{"formula": "GeZrO3", "sg": "Amm2", "xc": "DFT-PBE", "theoretical density [g/cm³]": 4.838, "mean NN distance [Å]": 1.956, "unit-cell parameter a [Å]": 4.041, "b [Å]": 5.838, "cell parameter along the c axis [Å]": 6.165, "mean distance d_avg of the 5 nearest atoms from the Ge site [Å]": 2.368}
{"formula": "HfNbGe2O8", "sg": "#119", "xc": "DFT-PBE", "theoretical density [g/cm³]": 6.347, "mean NN distance [Å]": 1.840, "unit-cell parameter a [Å]": 6.727, "cell parameter along the c axis [Å]": 6.297, "mean distance d_avg of the 8 nearest atoms from the Nb site [Å]": 2.182}
{"formula": "rock-salt TiB", "sg": "Fm-3m", "xc": "DFT-PBE", "theoretical density [g/cm³]": 4.189, "mean NN distance [Å]": 2.266, "unit-cell parameter a [Å]": 4.531, "mean distance d_avg of the 6 nearest atoms from the B site [Å]": 2.266, "experiment": "TiB (Pnma): density 4.57 g/cm³"}
{"formula": "LiPtGa2", "sg": "#225", "xc": "DFT-PBEsol", "theoretical density [g/cm³]": 10.05, "mean NN distance [Å]": 2.636, "unit-cell parameter a [Å]": 6.088, "mean distance d_avg of the 8 nearest atoms from the Pt site [Å]": 2.636, "experiment": "a = 6.055 Å (filled CaF2 type)"}
{"formula": "ordered Hf0.25Ti0.75Si", "sg": "#11", "case": "P21/m ordering, 40% unlike pairs", "xc": "DFT-r2SCAN", "theoretical density [g/cm³]": 5.880, "mean NN distance [Å]": 2.497, "unit-cell parameter a [Å]": 6.612, "b [Å]": 3.667, "cell parameter along the c axis [Å]": 10.12, "interaxial angle β in the conventional cell [deg]": 90.52}
{"formula": "NiSb", "sg": "F-43m", "xc": "DFT-PBE", "theoretical density [g/cm³]": 6.471, "mean NN distance [Å]": 2.468, "unit-cell parameter a [Å]": 5.700, "minimum pair distance r_min around Ni sites [Å]": 2.468, "experiment": "NiSb (breithauptite, P63/mmc): density 8.74 g/cm³ (X-ray density)"}
{"formula": "Ge3TiO8", "sg": "#12", "xc": "DFT-PBEsol", "theoretical density [g/cm³]": 5.628, "mean NN distance [Å]": 1.896, "unit-cell parameter a [Å]": 8.930, "b [Å]": 5.824, "cell parameter along the c axis [Å]": 4.467, "interaxial angle β in the conventional cell [deg]": 90.19}
{"formula": "PdCo3", "sg": "Cmmm", "xc": "DFT-PBE", "theoretical density [g/cm³]": 9.659, "mean NN distance [Å]": 2.577, "unit-cell parameter a [Å]": 5.162, "b [Å]": 7.247, "cell parameter along the c axis [Å]": 2.603, "mean distance d_avg of the 12 nearest atoms from the Pd site [Å]": 2.582}
{"formula": "AuNiSnBi", "sg": "P3m1", "xc": "DFT-PBEsol", "theoretical density [g/cm³]": 11.75, "mean NN distance [Å]": 2.649, "unit-cell parameter a [Å]": 4.214, "cell parameter along the c axis [Å]": 5.362, "mean distance d_avg of the 8 nearest atoms from the Ni site [Å]": 2.685}
{"formula": "gamma-Ge3N4", "sg": "Fd-3m", "case": "-0.75% biaxial strain in the (001) plane", "xc": "DFT-PBEsol", "theoretical density [g/cm³]": 6.581, "mean NN distance [Å]": 1.917, "distance from nitrogen to the closest atom in its first coordination shell [Å]": 1.891, "longest N–X distance (X = first-shell neighbor) [Å]": 2.000, "strain along the (001) plane normal [%]": 0.648, "experiment": "unstrained Ge3N4 (γ, spinel, Fd-3m): density 6.57 g/cm³"}
{"formula": "Ba2SbTaO6", "sg": "Fm-3m", "xc": "DFT (LDA)", "theoretical density [g/cm³]": 7.534, "mean NN distance [Å]": 2.196, "unit-cell parameter a [Å]": 8.404, "mean distance d_avg of the 6 nearest atoms from the Sb site [Å]": 2.234}
{"formula": "K2TlVF6", "sg": "Fm-3m", "xc": "DFT-PBE", "theoretical density [g/cm³]": 3.874, "mean NN distance [Å]": 2.282, "unit-cell parameter a [Å]": 9.155, "mean distance d_avg of the 6 nearest atoms from the V site [Å]": 1.957}
{"formula": "SrMgI4", "sg": "#166", "xc": "rev-vdW-DF2", "theoretical density [g/cm³]": 4.488, "mean NN distance [Å]": 2.995, "unit-cell parameter a [Å]": 5.983, "cell parameter along the c axis [Å]": 22.18, "mean distance d_avg of the 2 nearest atoms from the Sr site [Å]": 3.214}
{"formula": "ordered KGaS0.25Se1.75", "sg": "#156", "case": "under an applied pressure of 2 GPa", "xc": "PBE+D3(BJ)", "theoretical density [g/cm³]": 3.921, "mean NN distance [Å]": 2.734, "mean distance d_avg of the 4 nearest atoms from the K site [Å]": 3.165}
{"formula": "S", "sg": "Pmma", "xc": "DFT-PBEsol", "theoretical density [g/cm³]": 2.864, "mean NN distance [Å]": 2.322, "unit-cell parameter a [Å]": 7.713, "b [Å]": 2.442, "cell parameter along the c axis [Å]": 3.947, "mean distance d_avg of the 6 nearest atoms from the S site [Å]": 2.682, "experiment": "S (orthorhombic, Fddd): density 2.09 g/cm³ (293 K)"}
{"formula": "NiInSn2", "sg": "P-6m2", "xc": "DFT-r2SCAN", "theoretical density [g/cm³]": 7.611, "mean NN distance [Å]": 2.676, "unit-cell parameter a [Å]": 4.237, "cell parameter along the c axis [Å]": 11.53, "mean distance d_avg of the 8 nearest atoms from the Ni site [Å]": 2.655}